First-principles data

WAs2 (P6422), on the lattice of TaAs2 by v2-sregTM (remark: doubtful) -> density of electronic states g(E) within roughly 0.2 eV on either side of the Fermi level 0.618 states/eV per atom
Mg₂Cd₃S₅ (R3m), ε_biax = +1.5% in the (0001) plane by MN15 -> calculated minimum direct band gap 3.992 eV